crystal  space group  theory  result
Sr3Al2P4  Pnnm  r2SCAN+rVV10  DOS effective mass m_d* of the conduction band 0.62 m_0; conduction band effective density of states N_c at 300 K 1.2e+19 cm⁻³; energy separation to the next conduction band 0.08 eV; m_h* 0.58 m_0; density of states effective mass of holes 1.6 m_0; VB effective density of states at 300 K 4.9e+19 cm⁻³
Cu[B(OH)4]Cl  P4/n  r²SCAN  DOS effective mass m_d* of the conduction band 18 m_0; conduction band effective density of states N_c at 300 K 1.9e+21 cm⁻³; gap to the next-higher conduction band in the same spin channel 0.00 eV; m_h* 2.0 m_0; density of states effective mass of holes 6.5 m_0; VB effective density of states at 300 K 4.2e+20 cm⁻³
RbAgSn2Br6  R3  r2SCAN+rVV10  DOS effective mass m_d* of the conduction band 3.6 m_0; conduction band effective density of states N_c at 300 K 1.7e+20 cm⁻³; energy separation to the next conduction band 0.14 eV; m_h* 0.45 m_0; density of states effective mass of holes 0.43 m_0; VB effective density of states at 300 K 7.2e+18 cm⁻³
C11H10MoNO4Pt  P-1  r2SCAN+rVV10  DOS effective mass m_d* of the conduction band 11 m_0; conduction band effective density of states N_c at 300 K 9.7e+20 cm⁻³; energy separation to the next conduction band 0.39 eV; m_h* 26 m_0; density of states effective mass of holes 14 m_0; VB effective density of states at 300 K 1.4e+21 cm⁻³
Ba5Ag2F12  C2/m  r²SCAN  DOS effective mass m_d* of the conduction band 0.72 m_0; conduction band effective density of states N_c at 300 K 1.5e+19 cm⁻³; energy separation to the next conduction band 2.07 eV; m_h* 28 m_0; density of states effective mass of holes 18 m_0; VB effective density of states at 300 K 2e+21 cm⁻³
Ca3AsN  Pm-3m  r²SCAN  DOS effective mass m_d* of the conduction band 0.63 m_0; conduction band effective density of states N_c at 300 K 1.3e+19 cm⁻³; energy separation to the next conduction band 0.00 eV; m_h* 0.41 m_0; density of states effective mass of holes 0.77 m_0; VB effective density of states at 300 K 1.7e+19 cm⁻³
CrVO4  Pmn21  r2SCAN+U  DOS effective mass m_d* of the conduction band 5.9 m_0; conduction band effective density of states N_c at 300 K 3.6e+20 cm⁻³; gap to the next-higher conduction band in the same spin channel 0.01 eV; energy offset to the CBM of the other spin channel 0.22 eV; m_h* 2.0 m_0; density of states effective mass of holes 1.9 m_0
Li2TlHgF8  I-4m2  r²SCAN  DOS effective mass m_d* of the conduction band 22 m_0; conduction band effective density of states N_c at 300 K 2.7e+21 cm⁻³; gap to the next-higher conduction band in the same spin channel 3.03 eV; m_h* 2.1 m_0; density of states effective mass of holes 5.5 m_0; VB effective density of states at 300 K 3.2e+20 cm⁻³
RaSr4Cl10  R-3m  r2SCAN+rVV10  DOS effective mass m_d* of the conduction band 0.43 m_0; conduction band effective density of states N_c at 300 K 7.2e+18 cm⁻³; energy separation to the next conduction band 0.40 eV; m_h* 2.6 m_0; density of states effective mass of holes 4.9 m_0; VB effective density of states at 300 K 2.7e+20 cm⁻³
Bi3GaSb2O11  Pc  r²SCAN  DOS effective mass m_d* of the conduction band 3.8 m_0; conduction band effective density of states N_c at 300 K 1.9e+20 cm⁻³; energy separation to the next conduction band 0.00 eV; m_h* 7.1 m_0; density of states effective mass of holes 9.2 m_0; VB effective density of states at 300 K 7e+20 cm⁻³
Li4GaRh3O8  R-3m  r²SCAN  DOS effective mass m_d* of the conduction band 2.6 m_0; conduction band effective density of states N_c at 300 K 1e+20 cm⁻³; energy separation to the next conduction band 0.19 eV; m_h* 2.7 m_0; density of states effective mass of holes 5.8 m_0; VB effective density of states at 300 K 3.5e+20 cm⁻³
C6H16Cl2N4O10  P21/c  r2SCAN+rVV10  DOS effective mass m_d* of the conduction band 4.9 m_0; conduction band effective density of states N_c at 300 K 2.7e+20 cm⁻³; energy separation to the next conduction band 0.00 eV; density of states effective mass of holes 31 m_0; VB effective density of states at 300 K 4.3e+21 cm⁻³; energy spacing of the two uppermost valence bands 0.00 eV